Q: What does HSE06 give for Hf2SnSiO8 (space group Cmm2, #35)?
A: The computed smallest direct gap is 4.759 eV and the hole mass (harmonic mean over directions) is 1.962 m_e.

Task: estimate the BLYP result for V2SiMoC4 (space group P3m1, #156) (remark: doubtful: it includes the strain energy of another functional's geometry).
Answer: formation energy 0.03 eV per atom

Task: estimate the PBEsol+D3(BJ) result for ordered Mg0.75Hg0.25Se (space group P-43m, #215) (biaxially strained by +1.6% in the (111) plane).
Answer: energy relative to the unstrained cell 3.299 meV/atom and mean in-plane stress, positive in tension 1.223 GPa

Task: estimate the B3LYP result for MgK2ZnH2F4 (space group I4/mmm, #139).
Answer: computed band gap 6.87 eV